DFT results

DFT-r2SCAN run on LaGaTeO6 (10-10) surface in P-31c finished: surface formation energy = 1.10 J m-2